First-principles data

Crystal; Symmetry; System; Functional; Result
tetragonal CoRh4Al5; P4/m, tetragonal; -; PW91; density of states within about 0.2 eV of the Fermi level 0.301 states/eV per atom
monoclinic PdNi3Ge2Si2; Pm, monoclinic; -; MACE-MPA-0 (machine-learned potential); "shear modulus (Hill average) 59.69 GPa; Young's modulus (Hill average) 156.8 GPa"
trigonal MgGeZn2O4; P3m1, trigonal; using the MgCdZn2O4 cell parameters; HSE; calculated band gap 1.97 eV
cubic Mn6IrFeN2; Fm-3m, cubic; -; SevenNet-l3i5 (machine-learned potential); lowest optical phonon at the zone centre (negative if imaginary) -37.66 cm⁻¹